formula & space group & case & method & work function Φ [eV] \\
\hline
NbMgBa$_{2}$O$_{6}$(210) surface & #225 & - & DFT (r2SCAN) & 5.23 \\
Pt$_{2}$Te$_{3}$(0001) surface & #166 & - & r2SCAN+rVV10 & 4.67 \\
Ta9Ir8AuGa2Ge7 & Imm2 & (110) surface & DFT (r2SCAN) & 4.23 \\
Co$_{3}$Mn$_{3}$Ge$_{2}$P(20$\bar{2}$1) surface & #189 & - & DFT (r2SCAN) & 4.40 \\
Sc4AsSe3 & P63/mmc & (10-10) surface & DFT (r2SCAN) & 3.59 \\
iron ditelluride (FeTe$_{2}$) & #205 & (100) surface plane & DFT (r2SCAN) & 4.56 \\
AgTe & Fm-3m & (311) surface & r2SCAN+rVV10 & 5.23 \\
LaSnBi & Cmcm & (130) surface & DFT (r2SCAN) & 3.73 \\
In$_{7}$Cu$_{3}$(211) surface & #229 & - & DFT (r2SCAN) & 4.11 \\
ZrSc$_{4}$P$_{5}$(105) surface & #71 & - & DFT (r2SCAN) & 4.05 \\
Sc$_{6}$PtN$_{4}$(110) surface & #139 & - & DFT (r2SCAN) & 2.86 \\
Y2Zr3Ru2 & C2/c & (111) surface & DFT (r2SCAN) & 2.94 \\
CuZrHf(213) surface & #129 & - & DFT (r2SCAN) & 3.69 \\
AlBiSe$_{2}$(01$\bar{1}$5) surface & #166 & - & DFT (r2SCAN) & 4.78 \\
Hg$_{2}$K(011) surface & #74 & - & DFT (r2SCAN) & 2.47 \\
ZrDyB$_{4}$(10$\bar{1}$3) surface & #191 & - & DFT (r2SCAN) & 3.10 \\
CoNiPt & P3112 & (0001) surface & DFT (r2SCAN) & 5.12 \\
Mg$_{6}$GeSb(101) surface & #129 & - & r2SCAN+rVV10 & 3.41 \\
Zr$_{2}$S(10$\bar{1}$3) surface & #194 & - & DFT (r2SCAN) & 3.65 \\
RhNiLiSb(101) surface & #129 & non-spin-polarized & DFT (r2SCAN) & 3.11 \\
Be$_{2}$MnB$_{2}$(11$\bar{2}$) surface & #12 & - & DFT (r2SCAN) & 4.72 \\
Nb$_{6}$Zr(3$\bar{1}$$\bar{2}$1) surface & #148 & - & DFT (r2SCAN) & 4.42 \\
nickel(II) telluride (NiTe) & #166 & (0001) surface plane, non-spin-polarized & DFT (r2SCAN) & 4.68 \\
NbRaO$_{3}$(111) surface & #221 & - & DFT (r2SCAN) & 2.91 \\